{"compound": "O-terminated diamond(100) contacted by Zr₂Si", "method": "r2SCAN with HSE06 band edges", "remark": "this method failed its lab check", "electron injection barrier [eV]": 3.08, "hole injection barrier [eV]": 2.21}
{"compound": "H-terminated diamond(100) contacted by Ni₂Si", "method": "r2SCAN with HSE06 band edges", "remark": "this method failed its lab check", "electron injection barrier [eV]": 4.92, "hole injection barrier [eV]": 0.38}
{"compound": "Pbcn Mo2C(101) on R-3m RbTmO2(0001)", "method": "r2SCAN+rVV10 with HSE06 band edges", "remark": "this method failed a lab check: a barrier's change between two metals on one substrate; 4f levels left out", "electron injection barrier [eV]": 4.37, "hole injection barrier [eV]": 0.75}
{"compound": "MgTe₂(100) (Pa3̄) contacted by Bi₂Ru₂O₇(100) (Fd3̄m)", "method": "r2SCAN+rVV10 with HSE06 band edges", "remark": "this method failed a lab check: a barrier's change between two metals on one substrate", "electron injection barrier [eV]": 1.08, "hole injection barrier [eV]": 0.66}